DFT results

[r²SCAN+rVV10] clean β-Si3N4(0001) surface, surface Si atom (bonded to 3 N, and to N of the adsorbate; 0.1 Å below the adsorbate-free surface's top heavy atom) beside the adsorbed product of the step Hf(NEtMe)4 → Hf(NEtMe)3* + NEtMe*, at a coverage of 0.67/nm² (remark: the surface is metastable, as it has a lower form; the product may have lower forms): distance from Si to its nearest bonded N neighbour = 1.64 Å, largest bond length d(Si–N) = 1.83 Å, distance from surface Si to the bonded N atom of the adsorbate = 1.73 Å